compound & case & theory & remark & d$_{SAM}$ (top uncoated-surface atom to top adsorbate atom, excl. H) [Å] \\
\hline
clean Ti(0001) & ordered monolayer of the amine C4H11N (R-NH2 → RNH2*, R = butyl), packing density 5.39 molecules/nm², 2 per supercell & rev-vdW-DF2 & this kind of calculation missed its lab check; r2SCAN+rVV10's magnetism here may be an artefact; without spin, though the layer may be magnetic & 7.6 \\